Calculations on single Zr atom on freestanding pristine monolayer 1T-ZrS$_{2}$ with RPBE on r²SCAN+rVV10 geometries (remark: not checked against measurements) yield a cross-layer diffusion barrier starting at the landing site of 2.16 eV.
With RPBE on r²SCAN+rVV10 geometries, we obtain for lone gold adatom on suspended monolayer 1H-MoSe$_{2}$ with one Mo and three of its coordinating Se atoms missing, cut from the upper surface (remark: not checked against measurements; a trap on the path costs more to leave; from below, a trap on the path costs more to leave; leaving the opening costs more) a crossing barrier from the upper face to the lower face, with the landed adatom as initial state of 0.22 eV and a bottom-to-top penetration barrier (E$_{b}$) from the as-landed adsorbed state of 0.07 eV.
Calculations on one Br atom on free-standing monolayer h-BN with a divacancy with rev-vdW-DF2 on r²SCAN+rVV10 geometries (remark: r2SCAN+rVV10 missed the one such barrier measured; bonds of the sheet break open; only between two bound sites, not for getting free; leaving the opening costs more; partly strain, at r2SCAN+rVV10's lattice constant) yield a barrier height for translocation through the sheet starting from where it lands of 0.72 eV.
Calculations on one Pd adatom on free-standing monolayer 1H-MoS$_{2}$ with a 21.8° pentagon/heptagon tilt grain boundary (S-S bonded) with RPBE on r²SCAN+rVV10 geometries (remark: not checked against measurements; a trap on the path costs more to leave; assumes that the spin changes freely; leaving the opening costs more) yield a cross-layer diffusion barrier starting at the landing site of 0.74 eV.